Simulation summary

Within DFT-r2SCAN, an O atom (neighbours Ga at 1.82 Å (which has 3 O), Ga at 1.84 Å (4 O), Zn at 1.99 Å (4 O); 3.09 Å from the defect) at an O vacancy (charge +1; the missing O was bonded to 1 In, 1 Ga and 2 Zn; nearest metals Ga at 1.9 Å, Zn at 2.0 Å, In at 2.5 Å, Zn at 2.6 Å and Zn at 3.3 Å) in a-InGaZnO4 (remark: a learned potential made the glass; it may ionize in a larger cell; this form is never the stable one in HSE06) is found to have an integrated s spin density within the atom's PAW sphere of 0.004 electrons and a p-electron spin moment of the atom within its PAW sphere of 0.032 electrons.